First-principles data

Task: estimate the r²SCAN result for tetragonal CaNiSiGe2 (space group I4mm) (on the lattice of CaPtSiGe2).
Answer: density of electronic states g(E) within roughly 0.2 eV on either side of the Fermi level 0.362 states/eV per atom, directionally averaged bare plasma frequency 4.976 eV, basal-plane Drude plasma energy ħω_p 5.254 eV, ω_p ∥ c 4.367 eV, direction-averaged ρλ 14.87 10⁻¹⁶ Ω m² and ab-plane ρ × λ 13.72 10⁻¹⁶ Ω m²

Q: What does r2SCAN+rVV10 give for tetragonal CsKS (space group P4_2/mmc)?
A: The computed energy gap is 1.93 eV.

Task: estimate the HSE result for K3YI6 (space group R-3).
Answer: V/N 48.8 Å3/atom

Task: estimate the PBEsol+DMFT result for rhombohedral Zn2Ni3As (space group R-3m).
Answer: largest long-lived d-shell local moment in the paramagnetic state 0.060 μB, instantaneous d-shell moment (maximum over sites) 0.940 μB and ratio of the quasiparticle effective mass to the band mass 1.263